Calculated properties

Within PET-MAD-S 1.6 (machine-learned potential), Ga3PAsSb [P3m1] is found to have a ΔE_f of -0.35 eV atom⁻¹.

Br2ISc [P63/mmc] was studied in DFT (PBEsol), where its ΔE_f equals -1.34 eV atom⁻¹.

HNaSeZn [R-3m] was studied in rev-vdW-DF2, where its ΔE_f equals -0.59 eV atom⁻¹.

Ag2Br4Fe [Cmmm] was studied in LAK (remark: doubtful: it includes the strain energy of another functional's geometry), where its ΔE_f equals -0.76 eV atom⁻¹.

Within hybrid DFT (HSE06), HfIr9Ti2 [P-3m1] (remark: doubtful: it includes the strain energy of another functional's geometry) is found to have a ΔE_f of -0.89 eV atom⁻¹.

Ra2Zn4AsP3 [Amm2] was studied in r2SCAN+rVV10, where its ΔE_f equals -0.78 eV atom⁻¹.

Within hybrid DFT (HSE06), CdPbSb2 [I-42d] (remark: doubtful: it includes the strain energy of another functional's geometry) is found to have a ΔE_f of 0.01 eV atom⁻¹.

AlCl8Cu2Sc [C2] was studied in DFT (PBEsol) (remark: doubtful: it relaxed to a cell whose proportions differ from the given one's by over 8%), where its ΔE_f equals -1.35 eV atom⁻¹.

CsPb2F5 [I4/mmm] was studied in PET-MAD-S 1.6 (machine-learned potential), where its ΔE_f equals -2.66 eV atom⁻¹.

Within DFT (PBEsol), CuGaMg6 [I4/mmm] is found to have a ΔE_f of -0.03 eV atom⁻¹.

Ge2Si [P-62m] was studied in mBEEF (remark: doubtful: it includes the strain energy of another functional's geometry), where its ΔE_f equals 0.55 eV atom⁻¹.

Within GAM, InLi3Na2O4 [C2] (remark: doubtful: it includes the strain energy of another functional's geometry) is found to have a ΔE_f of -1.31 eV atom⁻¹.

Within DFT (PBEsol), ordered Ta0.5Nb0.5CoSi0.5Ge0.5 [I-4] is found to have a ΔE_f of -0.63 eV atom⁻¹.

Within SCAN, M-type LuO4Ta [C2/c] (remark: doubtful: it includes the strain energy of another functional's geometry) is found to have a ΔE_f of -3.55 eV atom⁻¹.

Within r2SCAN+SOC, Pd4S [P-421c] is found to have a ΔE_f of -0.23 eV atom⁻¹. Experimentally, Pd4S (P-421c) has a formation enthalpy of -16.5 kcal/mol (298 K).

Within PET-MAD-S 1.6 (machine-learned potential), Ga3Mg3PdPt2 [P-62m] is found to have a ΔE_f of -0.70 eV atom⁻¹.

Within DFT (LDA), GeSiV [P3212] is found to have a ΔE_f of -0.39 eV atom⁻¹.

Within r2SCAN+D3(BJ), La2PdPtIn2Ga4 [C222] is found to have a ΔE_f of -0.76 eV atom⁻¹.

ordered In0.2Ga0.8P0.6Sb0.4 [R3m] was studied in DFT (LDA) (remark: doubtful: it includes the strain energy of another functional's geometry), where its ΔE_f equals -0.19 eV atom⁻¹.

Within SOGGA, ordered In1.5Al0.5PN [Pmm2] is found to have a ΔE_f of -0.13 eV atom⁻¹.

AuCu [P6/mmm] was studied in hybrid DFT (HSE06), where its ΔE_f equals 0.12 eV atom⁻¹. In experiments on AuCu (AuCu I, P4/mmm), the formation enthalpy is -17.9 kJ/mol (298 K).

Within BLYP, SrCu2In2 [I4/mmm] is found to have a ΔE_f of -0.21 eV atom⁻¹.

Nb3Ni2PdTi6 [Cmmm] was studied in DFT (PBEsol) (remark: doubtful: it relaxed to a cell whose proportions differ from the given one's by over 8%), where its ΔE_f equals -0.23 eV atom⁻¹.

Ca2N2PdPt [Pmmm] was studied in hybrid DFT (HSE06) (remark: doubtful: it includes the strain energy of another functional's geometry), where its ΔE_f equals -0.59 eV atom⁻¹.

AlAs2B5P4 [P3m1] was studied in DFT (r2SCAN), where its ΔE_f equals -0.16 eV atom⁻¹.

Within DFT (r2SCAN), In2LaO6Y [Pmn21] is found to have a ΔE_f of -2.81 eV atom⁻¹.

Within DFT (LDA), Be2CdHg2O5 [R3m] (remark: doubtful: it includes the strain energy of another functional's geometry) is found to have a ΔE_f of -1.34 eV atom⁻¹.

Cu2Mg3Sr [P6/mmm] was studied in rev-vdW-DF2, where its ΔE_f equals -0.08 eV atom⁻¹.

Within MACE-MPA-0 (machine-learned potential), Cu2ORb2Se [Amm2] is found to have a ΔE_f of -0.81 eV atom⁻¹.

H2SeTeTl2 [P-1] was studied in SevenNet-l3i5+D3(BJ) (machine-learned potential), where its ΔE_f equals -0.04 eV atom⁻¹.

AuCuIn4Sc6 [I4/mmm] was studied in PET-MAD-S 1.6 (machine-learned potential), where its ΔE_f equals -0.55 eV atom⁻¹.

Cs2SbF5 [Cmcm] was studied in r2SCAN+SOC (remark: doubtful: it includes the strain energy of another functional's geometry), where its ΔE_f equals -2.84 eV atom⁻¹.